Computed values

crystal	system	theory	remark	result
non-crystalline In-Zn oxide of metal composition In:Zn = 1:3	Zn atom (bonded to 4 O; 2.85 Å from the defect) at an O vacancy holding one H (charge +1; as H on metal; the missing O was bonded to 1 In and 3 Zn; nearest metals Zn at 1.8 Å, In at 2.1 Å, Zn at 2.5 Å, Zn at 2.6 Å and Zn at 2.9 Å)	LAK on r2SCAN geometries	such values missed their lab check; a learned potential made the glass	⁶⁷Zn NMR quadrupolar coupling parameter C_Q 31.3 MHz
non-crystalline Ga-Zn oxide of metal composition Ga:Zn = 1:5	Zn atom (bonded to 4 O; 3.41 Å from the defect) at interstitial H (charge +1; as a hydroxyl; nearest metals Zn at 2.5 Å, Ga at 2.5 Å, Zn at 2.5 Å, Zn at 2.6 Å and Zn at 2.7 Å)	HSE06 on r2SCAN geometries	such values missed their lab check; a learned potential made the glass	⁶⁷Zn NMR quadrupolar coupling parameter C_Q 49.8 MHz
non-crystalline InGaZnO4 formed by cooling at 3 kelvin per picosecond	Zn atom (bonded to 4 O; to 5 O without the defect; 2.20 Å from the defect) at an O vacancy holding two H (charge +2; as one H on metal and a hydroxyl; the missing O was bonded to 2 In and 2 Zn; nearest metals In at 2.1 Å, In at 2.1 Å, Zn at 2.2 Å, Zn at 2.5 Å and Ga at 3.4 Å)	r²SCAN	such values missed their lab check; a learned potential made the glass	⁶⁷Zn NMR quadrupolar coupling parameter C_Q 29.1 MHz; asymmetry ηQ of the quadrupole coupling tensor 0.50
amorphous In-Ga-Zn oxide (In:Ga:Zn = 1:3:6)	Zn atom (bonded to 4 O at 1.90 to 2.02 Å), defect-free, quenched sample 7	r²SCAN	such values missed their lab check; a learned potential made the glass	⁶⁷Zn NMR quadrupolar coupling parameter C_Q -15.5 MHz; asymmetry ηQ of the quadrupole coupling tensor 0.56